crystal	case	method	remark	Gibbs energy change under standard-state conditions at 25 °C [kJ mol⁻¹]
aqueous conversion of [Ag(C2H8N2)(H2O)2]⁺ (roughly tetrahedral, singlet, ligand bound by 2 amine N) to [Ag(C2H8N2)(H2O)]⁺ (trigonal planar, singlet, ligand bound by 2 amine N)	balanced by liquid water; ligand, in any protonation state: ethylenediamine	r2SCAN-D4/SMD//B3LYP-D4 with no outer waters	not checked against measurements	-5.5